Simulation summary

AlCuMg₂ (P6₃/mmc, no. 194) by PET-OMat-S (machine-learned potential) -> heat of formation -0.1 eV atom⁻¹
Fe₃NiPt₂ (110) (P4/mmm, no. 123), 11.2 Å film by EAM (force field) -> surface energy σ 2.4 J/m2
C₂N₂NbTi₃ (Pm, no. 6) by PBEsol+DMFT -> long-time d-shell moment in the paramagnet (maximum over sites) 0.111 μB, max. d-shell μ_inst 1.639 μB
CrGa₂Nb₆ (P31m, no. 157), Ge_Ga, 1 in 6 by r²SCAN+SOC -> mean density of states in a window of roughly ±0.4 eV centred on EF 0.758 states/eV per atom
CuInNi₂ (I4̄m2, no. 119) by hybrid DFT (HSE06) (remark: doubtful: it includes the strain energy of another functional's geometry) -> heat of formation 0.0 eV atom⁻¹
AlIn₂N₆Sc₃ (Amm2, no. 38), Pb_In (site 2 of 2), 12.5% Pb by hybrid DFT (HSE06) -> calculated largest Eg near the Fermi energy 1.963 eV, calculated E_gap (HOMO-LUMO) 0.000 eV
BaO₃Sn₂ (001) (Imma, no. 74), 15.4 Å film by optPBE-vdW -> surface energy σ 0.4 J/m2
AuNa₃O₂ (P4₂/mnm, no. 136), Mg_Au, 1 in 8 by r²SCAN+rVV10 (remark: doubtful: it includes the strain energy of another functional's geometry) -> energy of substitution -1.0 eV
Ba₂CaSe₄Sr (P2/m, no. 10), V_Se (q = 0) (next to 3 Ba, 1 Ca and 2 Sr), 32-atom cell by DD-r²SCANH (remark: doubtful) -> total spin moment per cell 0.000 μB
O₃TiV (R3c, no. 161) by DFT (r2SCAN) -> maximum local spin moment 2.128 μB
TiTa3W2N6 (P3m1), P substituting for N (site 4 of 6), 16.7% P by SCAN -> mean density of states in a window of roughly ±0.4 eV centred on EF 0.302 states/eV per atom, DOS spin polarization near EF -20.02 %, total spin moment per cell 0.727 μB, maximum local spin moment 0.407 μB
AsBaPd, (112̄0) slab, about 9 Å thick by PBEsol+DMFT -> long-time d-shell moment in the paramagnet (maximum over sites) 0.029 μB, max. d-shell μ_inst 0.658 μB, ratio of the quasiparticle effective mass to the band mass 1.007
CuInSSe (Cc, no. 9) by PBEsol+U (remark: doubtful: it includes the strain energy of another functional's geometry) -> mixing energy relative to CuInSe₂ and CuInS₂ in the I4̄2d structure 2.210 meV/atom
NiC4N2H8O4 (C2/m), sheet, 2 layers by optPBE-vdW -> magnetization M 0.1 Bohr magnetons per atom
AlAsGa₇Sb₇ (R3m, no. 160) by hybrid DFT (HSE06) -> calculated E_gap (HOMO-LUMO) 0.053 eV
RbGeO6I (P312) by r²SCAN+rVV10 -> calculated largest Eg near the Fermi energy 3.477 eV, calculated E_gap (HOMO-LUMO) 3.477 eV
Co₃Si (P6₃/mmc, no. 194), W_Co, 1 in 18 by PET-OMat-S (machine-learned potential) -> energy of substitution 0.5 eV
YRuGa5 (P4/mmm) by optB88-vdW -> mean density of states in a window of roughly ±0.4 eV centred on EF 0.336 states/eV per atom
CaGaLaSi (Amm2, no. 38) by BEEF-vdW -> mean density of states in a window of roughly ±0.4 eV centred on EF 0.557 states/eV per atom
CuNi₃Y₂ (P6₃/mmc, no. 194), V_Y (q = 0), 36-atom cell by DFT (r2SCAN) -> average outward movement of the atoms coordinating the defect site -0.071 Å, maximum atomic displacement in the host lattice 0.686 Å
Bi₃O₆Sc (R3̄, no. 148) by AM05 (remark: doubtful: it includes the strain energy of another functional's geometry) -> heat of formation -1.7 eV atom⁻¹
AlCa₅Zn₂ (Fmmm, no. 69), Zn_Al (q = 0), 32-atom cell by HISS -> mean density of states in a window of roughly ±0.4 eV centred on EF 0.599 states/eV per atom
Se₂Ti₃ (I4/mmm, no. 139), atomically thin sheet, 1 layer by DFT (r2SCAN) -> E_vac − EF 4.3 eV
Cd₃KLiO₄ (Cm, no. 8), Hg_Cd (site 2 of 3), 6.67% Hg by DFT-PBEsol -> calculated largest Eg near the Fermi energy 0.700 eV, calculated E_gap (HOMO-LUMO) 0.700 eV